First-principles data

formula & symmetry & system & theory & remark & result \\
\hline
Sn₄MnTe₅ & #79 & - & PBEsol & not the ground state & elastic constant C44 13.75 GPa; largest spin moment on one atom 4.317 μB; Poisson's ratio (Hill average) 0.262; longitudinal speed of sound in a polycrystal 3.453 km/s; transverse speed of sound in a polycrystal 1.962 km/s; elastic Debye temperature 210.1 K \\
AlIn₇P₄As₄ & #6 & - & r2SCAN & - & lattice constant a 7.283 Å; lattice constant b 4.206 Å; lattice constant c 13.97 Å; β of the conventional cell 100.0 ° \\
Sn5Ge4Si & Cm & Sb substituting for Sn (site 5 of 5), 4% Sb & r2SCAN & - & density of states within about 0.4 eV of the Fermi level 0.137 states/eV per atom \\
ZnCd₅S₆ & #146 & v_Cd (q = 0) defect (site 3 of 3), 24-atom cell, μi = μi(pure element) & r2SCAN & - & formation energy 4.55 eV \\
Ca2Pd4SnSi3 & P-4m2 & As substituting for Sn, 1 in 4 & r2SCAN & - & substitution energy -0.07 eV \\
Zr3TiWSi3 & P-6c2 & Sc substituting for Ti, 1 in 4 & PET-MAD-S 1.6 (machine-learned potential) & - & substitution energy 0.52 eV \\
Zn₂SiO₄ (zinc orthosilicate) & #122 & Mo_Zn defect, 1 in every 16 substituted & r2SCAN+rVV10 & - & substitution energy 3.68 eV \\
Rh₃Zr₂Hf & - & (001) slab, thickness t ≈ 15 Å (ordered-cell indices), Ni substitution at the outermost Rh sites & PBEsol & - & work function 3.53 eV \\
delafossite CoPdO₂ & #166 & - & r2SCAN-L & - & density of states within about 0.4 eV of the Fermi level 0.227 states/eV per atom \\
WHfC & #157 & Nb_W defect, x_Nb = 16.7% & r2SCAN & - & density of states within about 0.4 eV of the Fermi level 0.480 states/eV per atom \\
PtTa₈ & #69 & W_Ta defect (next to 8 Ta), 1 in every 32 substituted & PBEsol & - & substitution energy -0.16 eV \\
TiRhPtCu & P-1 & - & r2SCAN & - & lattice constant a 3.526 Å; lattice constant b 3.871 Å; lattice constant c 4.043 Å; density 12.32 g/cm³; mean distance to the nearest neighbour 2.618 Å; mean distance from Cu to its 12 nearest neighbours 2.700 Å \\
FeHgC₄N₄S₄ & #82 & Hᵢ (q = 0) defect, 28-atom cell, μi = μi(pure element) & PBEsol & - & formation energy 0.37 eV \\
ordered Ta₀.₅Nb₁.₅O₅ & #6 & - & r2SCAN & - & formation energy -2.89 eV/atom \\
Zn₂PtCo & #225 & Ga_Zn defect, 1 in every 16 substituted & HISS & doubtful & density of states within about 0.4 eV of the Fermi level 0.259 states/eV per atom \\
AlZrMg & #189 & - & r2SCAN+rVV10 & - & density of states within about 0.2 eV of the Fermi level 0.487 states/eV per atom \\
Sn₃Ta₂Se₁₀ & #2 & Se_Sn (q = 0) defect (site 2 of 2), supercell size: 30 atoms & vdW-DF-cx & - & density of states within about 0.4 eV of the Fermi level 0.267 states/eV per atom \\
InZn₃Ca₂ & #8 & - & r2SCAN & - & density of states within about 0.2 eV of the Fermi level 0.436 states/eV per atom \\
AlGa₂ScN₄ & #38 & Ga_Al (q = 0) defect, 32-atom cell, μi = μi(pure element) & r2SCAN & - & formation energy 1.81 eV \\
Cd3Hg2Zn3S8 & P3m1 & neutral Cd interstitial, 48-atom cell & HSE06 & - & largest shift of a host atom 2.020 Å \\
Ir5Rh4 & Immm & - & rev-vdW-DF2 & - & computed band gap 0.00 eV \\
TiZrCSe & #186 & B_C defect, 1 in every 8 substituted & r2SCAN+SOC & - & substitution energy 0.64 eV \\
tetragonal yttrium disilicide & - & In_Y defect, 1 in every 10 substituted & r2SCAN+rVV10 & - & density of states within about 0.4 eV of the Fermi level 0.419 states/eV per atom \\
BeGeN2 & Pna21 & - & r2SCAN+rVV10 & - & formation energy -0.83 eV/atom \\
tsumoite (bismuth monotelluride) & - & Pt_Bi defect (site 2 of 3), 1 in every 18 substituted & rev-vdW-DF2 & - & net spin moment of the cell 1.002 μB; largest spin moment on one atom 0.185 μB \\
Zn₄Sc₃La & #123 & Laᵢ (q = 0) defect, 32-atom cell, μi = μi(pure element) & PBEsol & - & formation energy 3.18 eV \\
Cu₂Ag₃Co & #12 & - & r2SCAN & - & density of states within about 0.2 eV of the Fermi level 0.343 states/eV per atom; spin polarisation near the Fermi level -22.89 %; largest spin moment on one atom 1.944 μB \\
ZrSi₂ (zirconium disilicide) & #15 & Cd_Zr defect, 1 in every 10 substituted & MS-B86bl & - & density of states within about 0.4 eV of the Fermi level 0.231 states/eV per atom \\
Ta5Al3 & Fmmm & - & r2SCAN & - & density of states within about 0.4 eV of the Fermi level 0.468 states/eV per atom \\
AgPdCaSi₂ & #119 & (100) slab, t_film = 10.5 Å & HSE06 & - & work function 4.10 eV \\
Ir₂YB₂ & #70 & (010) slab, t_film = 9.2 Å & PBEsol & - & density of states within about 0.2 eV of the Fermi level 0.432 states/eV per atom \\
Na₂HOBr & #11 & (010) slab, t_film = 7.4 Å & r2SCAN+D4 & - & electron affinity 1.63 eV \\